DFT results

1. monoclinic PTe16Se7O56(20-1) in Cm: r²SCAN+rVV10 surface energy γ 0.38 J/m^2
2. tetragonal Ga2Hg5Se8 in I-4m2, neutral vacant Se site (Va_Se), at the Se-rich extreme: r²SCAN+rVV10 ΔE_f 1.60 eV
3. monoclinic Y4Al2O9 in P21/c: HSE ΔH_f -3.55 eV per atom
4. zinc-blende Sn0.5Ge0.5: r²SCAN (remark: with spin-orbit coupling) decomposition energy ΔE_d (compound minus competing phases) 31 meV/atom
5. Gd2Te3 in P-4m2: r²SCAN average volume per atom 32.4 Å3/atom
6. orthorhombic V2InO5 in Cmcm: r²SCAN average volume per atom 12.1 Å3/atom
7. monoclinic Ti7Zr5O24 in Pc, B in an interstitial position (B_i): the study of a defect (r²SCAN, against HSE06's band edges, with one trapped carrier's self-interaction removed) defect formation enthalpy at mid-gap E_F under the growth conditions most favourable to the defect -2.39 eV, interstitial formation energy at mid-gap (elemental reference) -2.99 eV
8. hexagonal V2Ti2ZnN3 in P63/mmc: r²SCAN computed E_g 0.00 eV
9. tetragonal SnZn2GeP4 in I-4: HSE computed E_g 1.88 eV
10. tetragonal strontium yttrium tantalate (Sr2YTaO6) in I4/m: r²SCAN theoretical density 6.36 g/cm³, decomposition energy ΔE_d (compound minus competing phases) 16 meV/atom, cohesive energy 6.73 eV per atom
11. tetragonal NbZrSrBaO6 in P4mm: r²SCAN surface energy of the most stable facet and termination 0.72 J/m^2
12. cubic TaAg3S4 in P-43m: r²SCAN+rVV10 energy cost of the most favourable interchange of two atoms of different species 3.22 eV
13. ZrTiSe4 in P2/m: r²SCAN+D4 interlayer slip barrier per unit area 2.31 meV Å⁻², sliding barrier ΔE_slide (larger value if there are two inequivalent gaps) 2.31 meV Å⁻²
14. rhombohedral Co7Mn2Dy3(01-12) in R-3m: r²SCAN electron work function 3.47 eV
15. orthorhombic tungsten semicarbide (W2C) in Pbcn: GGA-PBEsol bulk elastic modulus 358 GPa
16. wadsleyite (magnesium orthosilicate) in Imma: r²SCAN+rVV10 shear modulus G 117 GPa, elastic modulus 287 GPa; vs measured: shear modulus = 111.6 GPa (wadsleyite (β), anhydrous, ultrasonic interferometry); Mg2SiO4 (orthorhombic, Pnma): Young's modulus = 201 GPa (polycrystal, 293 K)
17. Y4AgSe3 in R-3m, elements: metals: r²SCAN+rVV10 (remark: another defect is cheaper) energy cost of the most favourable interchange of two atoms of different species 3.98 eV
18. trigonal Al5Co6Fe in P-3m1: r²SCAN ΔH_f -0.47 eV per atom
19. Ca3MgSn2O8 in C2/c, (001) surface: r²SCAN IP 4.72 eV
20. orthorhombic Nb2CaO4(010) in Pbcm: band alignment (HSE06, as a correction to r²SCAN+rVV10) height of the HSE06 conduction band edge above the water reduction level at pH 7 4.16 eV, E(O₂/H₂O) − E_V (HSE06, pH 7) -3.29 eV, lower of the HER and OER driving forces at pH 7 for the most stable facet (HSE06) -3.29 eV
21. orthorhombic Pt8Ca2Si in Amm2: r²SCAN net magnetization 0.00 Bohr magnetons per atom
22. Zr3Au in Pm-3m: r²SCAN bulk elastic modulus 118 GPa
23. D019 Mn3Ga in P63/mmc, (30-31) surface: r²SCAN electron work function 4.28 eV
24. hexagonal Tc3Th5(10-13) in P63/mcm: r²SCAN+rVV10 surface energy γ 1.40 J/m^2
25. CaNi6Zn6 in Immm: r²SCAN average volume per atom 13.2 Å3/atom
26. triclinic Zn4Cr3MoP8O28 in P1: r²SCAN+U bulk elastic modulus 114 GPa
27. triclinic Mo7RuSe16 in P1: r²SCAN+rVV10 bulk elastic modulus 47 GPa
28. rhombohedral CuK5Sb2 in R-3m: HSE computed lowest direct bandgap 1.66 eV
29. hexagonal SnPtHo in P-62m: r²SCAN theoretical density 12.42 g/cm³, decomposition energy ΔE_d (compound minus competing phases) -151 meV/atom, total DOS at the Fermi energy 0.29 per eV per atom
30. Ga2(SO4)(TeO3)(OH)2 in P21/m: r²SCAN+D4 ΔH_f -1.57 eV per atom
31. hexagonal NiCoSi3 in P63mc: r²SCAN shear modulus G 74 GPa, elastic modulus 196 GPa
32. Ho2C2Se in C2/c, (31-1) surface: r²SCAN surface energy γ 0.74 J/m^2